the dissociation of adsorbed CH3CH2OH into adsorbed CH3CHOH and H on F-precovered Ir(111) (11.6 F atoms per nm²) (A = 1.03 nm²) was studied in harmonic transition-state theory on optB88-vdW//rev-vdW-DF2 (remark: the same calculation in rev-vdW-DF2 missed its lab check on clean surfaces' barriers), where its base-10 logarithm of the forward reaction rate constant in s⁻¹ at 200 °C equals 5.4, its base-10 logarithm of the forward reaction rate constant in s⁻¹ at 300 °C equals 6.8, its base-10 logarithm of the forward reaction rate constant in s⁻¹ at 400 °C equals 7.7 and its log10 of the site-normalized backward rate constant in s⁻¹ at unit coverages, 300 °C equals 6.4.

Within r2SCAN+rVV10, Ge-doped polar orthorhombic Hf0.5Zr0.5O2 (Pca2₁) with Ge on 6.25% of cation sites ((111)-oriented film at 0% epitaxial strain, biaxial, one Hf15Zr15Ge2O64 special quasirandom structure, uniform switching in which polar layers become spacers and vice versa) is found to have a mean anion displacement relative to the cations of 0.481 angstrom and a path-averaged effective charge of an anion of -1.93 e.

Within HSE06 on r2SCAN geometries, a Zn atom (bonded to 5 O; 3.34 Å from the defect) at interstitial H (charge -1; as H on metal; nearest metals Zn at 1.6 Å, Zn at 1.7 Å, Ga at 2.3 Å, Zn at 2.8 Å and In at 3.1 Å) in amorphous In-Ga-Zn-O (In:Ga:Zn = 1:3:6) (remark: such values missed their lab check; a learned potential made the glass; usually not the lowest form at this charge) is found to have a ⁶⁷Zn C_Q of -13.4 MHz.

Mo(CO)6 adsorbed on amorphous Si2N2O (1.7 NH2/nm², 3.4 OH/nm², 3.4 NH/nm²) (A = 1.18 nm², P = 10 Pa) was studied in transition-state theory on r2SCAN+rVV10 (remark: not checked against measurements; one patch of a glass that a learned potential made; the slab has a lower form), where its log10 of the fractional coverage of physisorbed or chemisorbed intact molecules in equilibrium with the gas at 250 °C, not counting reactions equals -7.8.

Within one-shot HSE06 on r2SCAN+rVV10 orbitals and geometries, a slab model of the monoclinic HfO2 (-111) surface (P21/c, free-standing, 6 cation layers) (unpassivated, 44 Å² surface cell containing 2 Al_Hf and 1 oxygen vacancy, dopants mid-slab) (remark: not checked against measurements) is found to have a reaction energy for Al doping from corundum with monoclinic HfO2 as the by-product of 1.458 eV per Al.

Within harmonic transition-state theory on RPBE//rev-vdW-DF2, the reaction CH3C(CH3)NH* → CH3C(CH3)N* + H* on Si-terminated TaSi2(10-12) (remark: the surface itself rearranges) is found to have a base-10 logarithm of the forward reaction rate constant in s⁻¹ at 200 °C of 3.4, a base-10 logarithm of the forward reaction rate constant in s⁻¹ at 300 °C of 5.2, a base-10 logarithm of the forward reaction rate constant in s⁻¹ at 400 °C of 6.5, a log10 of the site-normalized backward rate constant in s⁻¹ at unit coverages, 300 °C of -1.9 and a log10 of the reactive sticking probability at 300 °C of -9.1.

Within r2SCAN+rVV10, CoCp(CO)2 adsorbed on bare Ti(0001) (associative (non-dissociative) adsorption at 0.84 nm⁻²) (remark: partly dissociated, with a bond stretched by over 18%; may include a change of the slab's magnetic state; the slab's magnetism is unchecked; the slab's magnetism is probably much exaggerated) is found to have an adsorbate-induced work function change of -0.43 eV and an absolute value of the Hirshfeld magnetic moment on the adsorbate of 0.25 μ_B.

Within HSE06 on r2SCAN geometries, an O atom (bonded to 1 In and 3 Zn at 1.90 to 2.18 Å) in InGaZnO4 (amorphous) (sample 8, generated by quenching, no defect introduced) (remark: such values missed their lab check; a learned potential made the glass) is found to have a ¹⁷O QCC (C_Q) of 0.60 MHz.

An O atom (bonded to 1 In and 3 Zn; 2.87 Å from the defect) at interstitial H (charge -1; as H on metal; nearest metals Zn at 1.7 Å, In at 1.9 Å, Zn at 2.5 Å, Zn at 3.2 Å and In at 3.3 Å) in amorphous In-Zn oxide (In:Zn = 1:1) was studied in HSE06 on r2SCAN geometries (remark: such values missed their lab check; a learned potential made the glass; usually not the lowest form at this charge), where its ¹⁷O QCC (C_Q) equals 2.89 MHz.

Within RPBE + defect scattering theory, substitutional ruthenium (Ru_Ag) in Ag [Fm-3m] (remark: it's magnetic in only some functionals) is found to have a specific residual resistivity (dilute limit) of 9.07 μΩ cm per at.%.

Within r2SCAN, the S_Si substitutional defect at the Σ11 (113) symmetric [1-10]-tilt grain boundary in fluorite CoSi2 (area per solute atom of 0.94 nm²) (remark: not checked against measurements; the host has moments that may be an artifact; the fracture surfaces are metastable) is found to have a Rice-Wang change in cleavage work per impurity atom (negative when embrittling), impurity left in place on cleavage of -1.59 eV, a change in work of separation per unit area (solute left in its as-cleaved position) of -0.27 J/m² and a surface segregation energy from a substitutional site in bulk CoSi2, solute left at its as-cleaved site (negative if bound) of -1.96 eV.

An O atom (bonded to 3 Ga; 2.29 Å from the defect) at an O vacancy holding two H (charge 0; as two H on metals; the missing O was bonded to 4 Ga; nearest metals Ga at 1.6 Å, Ga at 2.1 Å, Ga at 2.3 Å, Ga at 2.3 Å and Ga at 3.2 Å) in In-Ga-O in the amorphous phase (In:Ga at. ratio 1:2) was studied in HSE06 on r2SCAN geometries (remark: such values missed their lab check; a learned potential made the glass), where its ¹⁷O QCC (C_Q) equals 5.65 MHz.

the reaction MoF5* + SiCl3* → MoF4* + SiCl3F* on the Si-terminated Mo3Si(110) surface was studied in optB88-vdW//rev-vdW-DF2 (remark: the same calculation in rev-vdW-DF2 missed its lab check; further bonds break past the saddle), where its barrier height from the separately adsorbed reactants equals 0.82 eV.

Within scalar-relativistic r2SCAN, an isolated neutral Ni–Rh atom pair (lowest-lying state found, unrestricted orbitals) is found to have a net unpaired electron count at an internuclear distance of 0.3 Å of 1, a net unpaired electron count at an internuclear distance of 0.35 Å of 1, a net unpaired electron count at an internuclear distance of 0.4 Å of 1, a net unpaired electron count at an internuclear distance of 0.45 Å of 1, a net unpaired electron count at an internuclear distance of 0.5 Å of 1 and a net unpaired electron count at an internuclear distance of 0.6 Å of 3.

aqueous [Ga(C3H2O4)(H2O)4]⁺ (octahedral, singlet, ligand bound by 2 carboxyl O; ligand, in any protonation state: malonate) was studied in B3LYP-D4/C-PCM with no outer waters, where its shortest gallium–carboxyl oxygen bond length equals 1.914 angstrom, its d_max(Ga–O_carboxyl) equals 1.920 angstrom, its shortest Ga–OH2 bond length equals 2.028 angstrom and its longest Ga–water bond distance equals 2.044 angstrom.

Within r2SCAN+rVV10, the clean α-Al2O3(0001) surface with an adsorbed Al_3 cluster (most favorable stacked or standing-up configuration) is found to have a d_min(Al-Al) in the cluster of 2.47 angstrom, a d_min to surface O of 1.84 angstrom, a net Hirshfeld spin moment of the cluster of 0.9 μ_B and an E_adh (vs. isolated cluster at its as-adsorbed geometry, positive if bound) of 5.13 eV.

Within HSE06//r2SCAN+rVV10, the removal of one surface atom as SiF(g) on partially F-substituted Si(110):H (one H per top Si atom, 4.8 H nm⁻² exchanged for F) (cell area 1.25 nm²) (remark: not checked against measurements; an upper bound) is found to have a ΔE_removal at the most favorable site found, with any ligands drawn from the surface of 5.45 eV.

A C atom (in CO; bonded to O, and to 3 Cu of the surface) of reacted COS (split into CO (on Cu) and S (on Cu)) on pristine Cu(111) (θ = 1.14 nm⁻²) was studied in r2SCAN ΔSCF on r2SCAN+rVV10 geometries (remark: its lab check passed, but had no case like this; other products may be lower), where its C 1s core-level binding energy (CLBE, Fermi-level reference, aligned to one measured peak) equals 285.67 eV.

Within r2SCAN on r2SCAN+rVV10 geometries, an O atom (bonded to 3 Ru of the surface; one of 2 alike) of reacted O2 (split into 2 × O (on Ru)) on O(2×2)/Ru(0001) surface with hcp-site O at 1/4 ML coverage (θ = 0.99 nm⁻²) (remark: other products may be lower) is found to have a Bader atomic charge q(O) in the electronic ground state of -0.77 e, a Bader charge on O in the core-hole state, including the charge of the hole of -0.61 e and an extra electrons in the adsorbate's Bader volumes with the core hole relative to the ground state (overestimate of charge transfer) of 0.85.

Pt-doped Cu(111)/bcc Ta(110) coincidence interface (solute coverage 1 atom per 0.78 nm², 14:10 coincidence cell, 10.2° rotation, Ta strained 3.1% and -2.7%) was studied in r2SCAN (remark: this method missed its lab check; an idealized interface, with no sites tried inside the Ta; the conductor would break within itself first), where its Rice-Wang ΔW_sep per solute, solute retained on the cleaved Ta surface (< 0 embrittling) equals -0.28 eV and its change in work of separation per unit area (solute on the Ta fracture surface) equals -0.06 J/m².

wurtzite GaN doped with 41.7% Sc on the cation sites (zero pressure, one Ga28Sc20N48 SQS, single-domain state) was studied in HSE06 (remark: not checked against measurements), where its elastic stiffness coefficient c11 (Voigt notation) equals 280 GPa, its elastic stiffness coefficient c12 (Voigt notation) equals 139 GPa, its elastic stiffness coefficient c13 (Voigt notation) equals 126 GPa, its elastic stiffness coefficient c33 (Voigt notation) equals 209 GPa and its elastic stiffness coefficient c44 (Voigt notation) equals 80 GPa.

The reaction Ru(dmpd)* + H2 → RuH* + Hdmpd on amorphous SiO2 with 4.1 OH per nm², carrying the product of O-H* + Ru(dmpd)2 → O-Ru(dmpd)* + Hdmpd (supercell area of 1.45 nm²) was studied in HSE06-D3(BJ)//r2SCAN+rVV10 (remark: not checked against measurements; one patch of a glass that a learned potential made; the precursor's own reaction is doubtful; the slab has a lower form), where its adsorbed-product state energy with respect to the isolated reactants equals -0.37 eV, its ΔE_rxn (separated reactants → separated products) equals 2.21 eV and its gaseous product desorption energy equals 2.59 eV.

Within binary-encounter-Bethe (BEB) theory on Hartree-Fock orbitals with an ωB97M-V threshold, gaseous Mo(NH2)3 (name: triamidomolybdenum) (remark: not checked against measurements; Hartree-Fock's electronic state may differ from DFT's) is found to have a k_ion (Maxwellian electrons, kBT = 2 eV) of 5e-16 m³/s, a k_ion (Maxwellian electrons, kBT = 3 eV) of 3.5e-15 m³/s, a k_ion (Maxwellian electrons, kBT = 5 eV) of 2e-14 m³/s and a k_ion (Maxwellian electrons, kBT = 10 eV) of 9.5e-14 m³/s.

Within transition-state theory on rev-vdW-DF2//r2SCAN+rVV10, butylphosphonic acid adsorbed on bare C54-TiSi2(001) (1.57 nm² cell) (remark: not checked against measurements; the slab has a lower form) is found to have a kB T² d ln k_des/dT for molecular desorption at 250 °C of 2.29 eV, a log10 of the molecular desorption rate constant in s⁻¹ at 150 °C of -7.1, a log10 of the molecular desorption rate constant in s⁻¹ at 250 °C of -1.8, a log10 of the molecular desorption rate constant in s⁻¹ at 350 °C of 1.7 and a log10 of the molecular desorption rate constant in s⁻¹ at 450 °C of 4.2.